Calculated properties

[r2SCAN+rVV10] amorphous SiOCN with 11% H (modelled as Si40O40N18C10H14), reaction Si-N + CH3OH → Si-OCH3 + H-N of one molecule with one Si-N bond, at one 1.74 Å bond picked for a low transition state, with the attacked Si bonded to 1 O and 3 N, and the leaving N to 3 Si at angles of 110° and 115° to the bond, in the product (remark: the glass is a bond-switching model; the attacked bond doesn't fully break): distance from the attacked Si to the leaving N = 1.93 Å, distance from the attacked Si to the molecule's O = 1.75 Å, distance from the molecule's O to the transferred H = 1.84 Å, distance from the leaving N to the transferred H = 1.03 Å
[r2SCAN+rVV10] amorphous Si2N2O network, reaction Si-N + CH3OH → Si-OCH3 + H-N of one molecule with one Si-N bond, at one 1.72 Å bond picked for a low transition state, with the attacked Si bonded to 1 O and 3 N, and the leaving N to 3 Si at angles of 87° and 122° to the bond, in the product (remark: a learned potential made the glass; the attacked bond doesn't fully break): distance from the attacked Si to the leaving N = 1.86 Å, distance from the attacked Si to the molecule's O = 1.71 Å, distance from the molecule's O to the transferred H = 2.21 Å, distance from the leaving N to the transferred H = 1.03 Å